## potassium sodium manganese chloride (K2Na4MnCl8) (I4/mmm, #139)
HSE results
remark: doubtful: it includes the strain energy of another functional's geometry
Na6MnCl8–K6MnCl8 mixing energy (Fm-3m endmembers as reference): 36.95 meV per atom